crystal & symmetry & case & theory & density of states within about 0.2 eV of the Fermi level [states/eV per atom] \\
\hline
hexagonal SRO (SrRuO$_{3}$) & No. 186 & - & DFT (LDA) & 0.667 \\
tetragonal Ni$_{2}$TaSi$_{2}$ & No. 139 & - & DFT-r2SCAN & 0.449 \\
rhombohedral Co$_{3}$PdGeSi$_{3}$ & No. 146 & at 10 gigapascals & WC & 0.423 \\
orthorhombic Cu$_{3}$Al$_{2}$Ni & No. 47 & - & HSEsol & 0.224 \\